Simulation summary

Q: What does DFT-PBEsol give for Fe₃GaSn₂ in P6/mmm?
A: The maximum spin polarization of the phonon-limited current over all directions is 0.00 %, the magnitude of the average transport spin polarization (electron–phonon scattering only) is 0.00 % and the electron-phonon resistivity at 300 K along the direction of highest conductivity is 10.83 μΩ cm.